DFT results

| Compound | Space group | System | Theory | Remark | Result |
|---|---|---|---|---|---|
| RbNiBiF$_{6}$ | P3 | - | HSE06 | without LO-TO splitting | ω$_{max}$(Γ) 441 cm-1 |
| TiSnPtS$_{6}$ | R3 | +1.2% equibiaxial strain in (0001) | rVV10 | - | avg. in-plane stress (+ = tension) 1.319 GPa |